DFT results

CaCo$_{4}$B$_{4}$ (space group P4$_{2}$/n, No. 86)
functional: DFT-r2SCAN
plasma frequency: 2.05 eV
rms Fermi velocity: 2.40 ×10⁵ m/s
resistivity times mean free path: 30.1 ×10⁻¹⁶ Ω m²
lowest plasma frequency: 1.16 eV
highest plasma frequency: 3.14 eV
resistivity times mean free path along best axis: 13.2 ×10⁻¹⁶ Ω m²

KNiBr$_{3}$ (space group Pnma, No. 62)
functional: r2SCAN+U+rVV10
field gradient Vzz (K): -1.19 ×10²¹ V/m²
field gradient's asymmetry (K): 0.55
quadrupole coupling size (K): 1.74 MHz
highest NQR line (K): 0.913 MHz
field gradient Vzz (Ni): -3.01 ×10²¹ V/m²
field gradient's asymmetry (Ni): 0.00

CdNpTiO$_{6}$ (space group P$\bar{3}$1c, No. 163)
functional: DFT-r2SCAN
sizes of spin moments (with spin-orbit coupling, Np): 0.93 μB
net spin moment (with spin-orbit coupling): 0.93 μB per formula unit

Bi$_{4}$V$_{2}$O$_{11}$ (space group P2$_{1}$/c, No. 14)
functional: DFT-r2SCAN
electron density of states mass: 1.3 m_e
effective density of conduction states at 300 K: 3.5e+19 per cm³
distance to the next conduction band: 0.14 eV
hole mass: 6.8 m_e
hole density of states mass: 12 m_e
effective density of valence states at 300 K: 1e+21 per cm³

K$_{2}$GaSb$_{2}$ (space group Pnma, No. 62)
functional: r2SCAN+rVV10
hole mass (along a): 1.6 m_e
hole mass (along b): 8.9 m_e
hole mass (along c): 9.3 m_e

Rb$_{2}$LiVF$_{6}$ (space group Fm$\bar{3}$m, No. 225)
functional: DFT-HSE06
calculated least direct gap: 3.68 eV

KReH$_{2}$Cl$_{8}$ (space group P$\bar{1}$, No. 2)
functional: r2SCAN+rVV10
mean Bader charge (K): 0.90 e
mean Bader charge (Re): 2.00 e
mean Bader charge (H): 0.37 e
mean Bader charge (Cl): -0.45 e

FrScF4 (space group Cmcm)
functional: r2SCAN shifted to the HSE06 gap+SOC
refractive index at 589 nm (along a): 1.50
refractive index at 589 nm (along b): 1.52
refractive index at 589 nm (along c): 1.49

YPd$_{12}$B$_{4}$ (space group Im$\bar{3}$, No. 204)
functional: DFT-r2SCAN
energy of formation: -0.38 eV/atom

K$_{2}$U$_{3}$Te$_{4}$O$_{18}$ (space group P$\bar{1}$, No. 2)
functional: r2SCAN shifted to the HSE06 gap
onset of direct absorption at 1 per μm: 3.84 eV
calculated onset above band gap: 0.21 eV
onset of direct absorption at 10 per μm: 4.18 eV
direct absorption at 589 nm: 0.00 per μm
efficiency of an ideal solar cell 0.5 μm thick by direct absorption: 0.2 %

wurtzite CdS
functional: r2SCAN+rVV10 shifted to the HSE06 gap
refractive index at long wavelengths: 2.28
electronic permittivity: 5.21
refractive index at 589 nm: 2.47
birefringence at long wavelengths: 0.007
birefringence at 589 nm: 0.003
onset of direct absorption at 1 per μm: 2.26 eV
measured: refractive index = 2.506 (wurtzite, at 589 nm, 293 K), electronic permittivity = 5.2, size of the birefringence = 0.03 (single crystal)

AgInSe$_{2}$ (space group R3m, No. 160)
functional: r2SCAN+rVV10
mean Bader basin volume (Ag): 23.4 Å³
mean Bader basin volume (In): 22.3 Å³
mean Bader basin volume (Se): 32.7 Å³

TiNiH$_{3}$ (space group Cmcm, No. 63)
functional: DFT-r2SCAN
states at the Fermi level per eV per atom of its element (Ti 3d): 0.99
states at the Fermi level per eV per atom of its element (Ni 3d): 0.49
states at the Fermi level per eV per atom of its element (H 1s): 0.017

C5H5BBrF4N (space group C2/c)
functional: r2SCAN+rVV10
mean Bader basin volume (C): 10.2 Å³
mean Bader basin volume (H): 5.2 Å³
mean Bader basin volume (B): 1.0 Å³
mean Bader basin volume (N): 12.3 Å³
mean Bader basin volume (Br): 35.3 Å³
mean Bader basin volume (F): 15.7 Å³

Fr$_{2}$NaCeI$_{6}$ (space group Fm$\bar{3}$m, No. 225)
functional: r2SCAN+U
volume: 48.8 Å³/atom

AgGa$_{2}$S$_{4}$ (space group P$\bar{4}$2m, No. 111)
functional: DFT-r2SCAN
width of hyperbolic range: 0.51 eV
mean interband ε2 from 800 to 2500 nm: 2.5

Y4GaSbTe2 (space group P2/m)
functional: r2SCAN+rVV10
plasma frequency: 2.11 eV
rms Fermi velocity: 4.40 ×10⁵ m/s
resistivity times mean free path: 52.8 ×10⁻¹⁶ Ω m²
lowest plasma frequency: 1.95 eV
highest plasma frequency: 2.27 eV
resistivity times mean free path along best axis: 43.8 ×10⁻¹⁶ Ω m²

MnIn2AlS6 (space group C2/c)
functional: DFT-r2SCAN
quadrupole coupling size (In): 118 MHz
highest NQR line (In): 18.6 MHz
field gradient Vzz (Al): 0.71 ×10²¹ V/m²
field gradient's asymmetry (Al): 0.16
quadrupole coupling size (Al): 2.51 MHz
highest NQR line (Al): 0.748 MHz

CCl$_{4}$ phase III
functional: DFT-HSE06
calculated band gap: 5.88 eV

Mg$_{2}$ZrAl (space group P4/mmm, No. 123)
functional: DFT-r2SCAN
quadrupole coupling size (Zr): 14.5 MHz
highest NQR line (Zr): 4.36 MHz
field gradient Vzz (Al): 2.56 ×10²¹ V/m²
field gradient's asymmetry (Al): 0.00
quadrupole coupling size (Al): 9.08 MHz
highest NQR line (Al): 2.73 MHz

La$_{3}$CeO$_{4}$Cl$_{4}$ (space group Pmm2, No. 25)
functional: r2SCAN+U
energy above hull: 0.0 meV/atom
density: 5.41 g/cm³

PdAg$_{6}$Au$_{12}$ (space group R$\bar{3}$, No. 148)
functional: DFT-r2SCAN
mean Bader charge (Pd): -0.06 e
mean Bader charge (Ag): 0.20 e
mean Bader charge (Au): -0.10 e

ScB4 (space group P4/mbm)
functional: DFT-r2SCAN
elastic constant (C11): 465 GPa
elastic constant (C12): 100 GPa
elastic constant (C13): 18.5 GPa
elastic constant (C33): 449 GPa
elastic constant (C44): 53.8 GPa
elastic constant (C66): 96.2 GPa

La$_{3}$AgAl$_{3}$Sn$_{2}$ (space group P$\bar{6}$2m, No. 189), Mössbauer hyperfine parameters of 119Sn
functional: DFT-r2SCAN
isomer shift against CaSnO3 or SnO2 (Sn): 1.97 mm/s
quadrupole splitting (Sn): 1.69 mm/s
field gradient Vzz (Sn): -20.4 ×10²¹ V/m²
field gradient's asymmetry (Sn): 0.00

TlPuBr$_{5}$ (space group C2/c, No. 15)
functional: r2SCAN+U
electrons per atom (filled shells, Tl 6s): 2.0
band centre from the valence band top (filled shells, Tl 6s): -3.30 eV
electrons per atom (filled shells, Tl 6p): 0.7
electrons per atom (filled shells, Pu 6d): 2.3
electrons per atom (filled shells, Pu 5f): 4.9
band centre from the valence band top (filled shells, Pu 5f): -1.91 eV

Y$_{6}$UO$_{12}$ (space group R$\bar{3}$, No. 148)
functional: DFT-r2SCAN
bulk over shear modulus: 2.33
longitudinal sound speed: 6.21 km/s
transverse sound speed: 3.25 km/s
mean sound speed: 3.63 km/s
Debye temperature: 448 K
minimum lattice thermal conductivity: 1.2 W/(m K)

ordered Mg$_{0.25}$Zn$_{0.75}$Zr (space group P4/mmm, No. 123)
functional: DFT-r2SCAN
interband ε2 (0.5 eV): 59
interband ε2 (0.75 eV): 38
interband ε2 (1 eV): 28
interband ε2 (1.25 eV): 24
interband ε2 (1.5 eV): 23
interband ε2 (2 eV): 27

Pd$_{2}$MnSi (space group Cmcm, No. 63)
functional: DFT-r2SCAN
energy of formation: -0.57 eV/atom

TiAl3-type TaPd$_{3}$
functional: DFT-r2SCAN
permittivity at 633 nm (ε1): 17
permittivity at 633 nm (ε2): 25

Au$_{8}$Zn$_{2}$Sb (space group C2/m, No. 12)
functional: DFT-r2SCAN
unscreened plasma energy of free electrons: 5.77 eV
least unscreened plasma energy over polarisations: 5.71 eV
plasmonic quality −ε1/ε2 at 633 nm: 0.88
sunlight absorbed by an opaque piece: 25 %
daylight through a 10 nm film: 22 %
width of hyperbolic range: 0.00 eV

YTiIr2Al (space group I-4m2)
functional: DFT-r2SCAN
mean Bader basin volume (Y): 15.2 Å³
mean Bader basin volume (Ti): 10.2 Å³
mean Bader basin volume (Ir): 30.0 Å³
mean Bader basin volume (Al): 6.7 Å³

Sr$_{2}$Pd$_{3}$PtBi$_{4}$ (space group P$\bar{4}$m2, No. 115)
functional: r2SCAN+rVV10
permittivity at 633 nm (ε1): -4.7
permittivity at 633 nm (ε2): 9.1